* tetragonal GaIr2Nb2Sb (I-42d), V_{Ir}, growth conditions giving the lowest defect formation energy: r²SCAN with HSE06 band edges formation energy (charge +1, Fermi level at VBM) 2.04 eV, formation energy (charge 0, Fermi level at VBM) 3.00 eV
* ZnTe0.111Se0.889 (F-43m), random alloy: r²SCAN+rVV10 atomic volume 23 Å^3/atom
* (211)-oriented tetragonal ScCu2O4 surface (I41/a), outermost layer O, subsurface ScO, from the bulk band edges: r2SCAN electron affinity χ 5.0 eV
* (100)-oriented tetragonal SrK2P4O12 surface (I-4), outermost layer O, subsurface a half-occupied layer of O, P, 3 O, P and O: r2SCAN displacement of surface oxygen atoms away from the middle of the slab -0.07 Å
* Ba4Zr3TiO12 (P4/mmm), (101) surface, ending in O (out of ZrO2) over Ba (out of BaO), O (out of TiO2), Ba (out of BaO) and ZrO2, from the bulk band edges: r2SCAN ionisation energy 4.5 eV
* (10-1)-oriented monoclinic TaCrCa2O6 surface (P21/c), outermost layer 2 O, subsurface O, from the bulk band edges: r²SCAN+U electron affinity χ 2.6 eV
* monoclinic YP5 (P21/m): r2SCAN heat of formation -0.7 eV atom⁻¹
* hexagonal NaPO3NH3 (P63), small electron polaron: r2SCAN (remark: no self-trapped carrier was found) trapping energy 0.00 eV
* trigonal Dy2O2S (P-3m1), V_{S}^{0}, S-rich growth conditions: r2SCAN formation energy 5.2 eV
* (001)-oriented tetragonal Sr4As2O surface (I4/mmm), outermost layer Sr, subsurface As, from the bulk band edges: HSE06 ionisation energy 3.7 eV
* scheelite LuNbO4 (I41/a), Mg on Lu's site: DD-RSH-CAM ε(1+/1-) − Ev 1.89 eV, Ec − ε(1+/1-) 4.57 eV
* CuAl0.25Ga0.75Te2 (I-42d), random mixed crystal: r²SCAN+rVV10 average Al–Te nearest-neighbor distance 2.63 Å, average Ga–Te nearest-neighbor distance 2.64 Å
* YPd2O4 (I41/a): r2SCAN heat of formation -1.8 eV atom⁻¹
* (001)-oriented monoclinic Gd2GeO5 surface (P21/c), outermost layer O (out of GdO), subsurface Gd, Ge, a half-occupied layer of O, O, O, Gd (out of GdO), GdO, O, O, Gd, Ge, 4 O, Ge, Gd, O, O, GdO and GdO, from the bulk band edges: r2SCAN electron affinity χ 3.1 eV
* ilmenite-type SnCaO3, Sn_{Ca}: r²SCAN with HSE06 band edges (remark: further charges may be stable) emission FWHM at 300 K for hole capture in charge state 0 0.60 eV
* shandite-type Sn2Ni3S2, V_{S}^{0}, S-rich growth conditions: r2SCAN formation energy 2.3 eV
* trigonal Hf3Sc2N4 (P-3m1), V_{N}^{0}, 2c position, (x, y, z) = (0, 0, 0.3), nitrogen-rich environment: r2SCAN formation energy 4.4 eV
* trigonal AlGaTeS (P3m1): r²SCAN+rVV10 convex hull distance ΔE_hull 107 meV atom⁻¹, cohesive energy of the solid 3.73 eV atom⁻¹, density ρ 4.08 g/cm³, formation energy with SOC -0.632 eV atom⁻¹
* CdAsP (I212121), Se on P's site: HSE06 ε(1+/0) − Ev 1.13 eV, Ec − ε(1+/0) 0.01 eV
* orthorhombic GaInZnO4 (Cmcm), F_{O}, 8f site at (0, 0.24, 0.51), most favorable growth conditions for the defect: r²SCAN with HSE06 band edges formation energy (charge +1, Fermi level at VBM) -2.24 eV, formation energy (charge 0, Fermi level at VBM) 0.48 eV
* rhombohedral Al12Mn5Eu2 (R-3m), dilute Cu dopant: r2SCAN (remark: it replaces Mn; with a chemical potential of -0.49 eV for the replaced atom) solution energy relative to the elemental solute -0.32 eV
* Ge, (N_{Ge} + Si_{Ge}) complex: HSE06 pair binding energy for N_{Ge}^{1+} + Si_{Ge}^{0} ⇌ (N_{Ge}-Si_{Ge})^{1+} (positive means attraction) 0.11 eV, pair binding energy for N_{Ge}^{0} + Si_{Ge}^{0} ⇌ (N_{Ge}-Si_{Ge})^{0} (positive means attraction) 0.33 eV, pair binding energy for N_{Ge}^{1-} + Si_{Ge}^{0} ⇌ (N_{Ge}-Si_{Ge})^{1-} (positive means attraction) 0.40 eV
* (001)-oriented tetragonal YGe surface (I41/amd), outermost layer Y, subsurface Ge: r2SCAN mean in-plane tensile surface stress 1.1 N/m
* tetragonal HfSiO4 (I41/amd), (La_{Hf} + Ti_{Hf}) complex: PBE0 pair binding energy for La_{Hf}^{1+} + Ti_{Hf}^{1+} ⇌ (La_{Hf}-Ti_{Hf})^{2+} (positive means attraction) 0.46 eV, pair binding energy for La_{Hf}^{1+} + Ti_{Hf}^{0} ⇌ (La_{Hf}-Ti_{Hf})^{1+} (positive means attraction) 0.46 eV, pair binding energy for La_{Hf}^{0} + Ti_{Hf}^{0} ⇌ (La_{Hf}-Ti_{Hf})^{0} (positive means attraction) 0.50 eV, pair binding energy for La_{Hf}^{1-} + Ti_{Hf}^{0} ⇌ (La_{Hf}-Ti_{Hf})^{1-} (positive means attraction) 0.08 eV, pair binding energy for La_{Hf}^{1-} + Ti_{Hf}^{1-} ⇌ (La_{Hf}-Ti_{Hf})^{2-} (positive means attraction) -0.22 eV, pair binding energy for La_{Hf}^{1-} + Ti_{Hf}^{2-} ⇌ (La_{Hf}-Ti_{Hf})^{3-} (positive means attraction) -0.47 eV
* (111)-oriented orthorhombic InLa3Te6 surface (Cmc21), outermost layer Te, subsurface In, from the bulk band edges: HSE06 electron affinity χ 3.7 eV
* LaMgGe (P4/nmm), (100) surface, ending in LaMgGe over LaMgGe: r2SCAN displacement of surface lanthanum atoms away from the middle of the slab -0.04 Å, displacement of surface magnesium atoms away from the middle of the slab 0.21 Å, displacement of surface germanium atoms away from the middle of the slab -0.14 Å
* orthorhombic W2O11P2 (Pnma), Cl_{O}, Wyckoff position 4c at (0.49, 0.25, 0.11): r²SCAN with HSE06 band edges (remark: further charges may be stable) no. of unpaired e⁻ (charge +1) 0.00, no. of unpaired e⁻ (charge 0) 1
* monoclinic Ga2SrO4 (P21/c), Mg_{Ga}, 4e site (0.3, 0.59, 0.89): r²SCAN with HSE06 band edges (remark: further charges may be stable) ε(0/1-) − Ev 1.47 eV, Ec − ε(0/1-) 3.46 eV
* monoclinic Cu2GeSe3 (Cc), Se_{Ge}, growth conditions giving the lowest defect formation energy: r²SCAN with HSE06 band edges (remark: further charges may be stable) ΔHf (EF = E_VBM + Eg/2) 3.20 eV
* (010)-oriented orthorhombic Fe2Zr3Si3 surface (Cmcm), outermost layer 2 Zr, subsurface 2 Si: r2SCAN displacement of surface zirconium atoms away from the middle of the slab -0.21 Å
* tetragonal AgBaSF (P4/nmm), O_{F}, growth conditions giving the lowest defect formation energy: r²SCAN with HSE06 band edges (remark: further charges may be stable) ΔHf (EF = E_VBM + Eg/2) 1.04 eV
* corundum-type Ta2Mg4O9, Li_{Mg}, 4d site at (1/3, 2/3, 0.31): r²SCAN with HSE06 band edges no. of unpaired e⁻ (charge +1) 0.00, no. of unpaired e⁻ (charge 0) 1, no. of unpaired e⁻ (charge -1) 0.00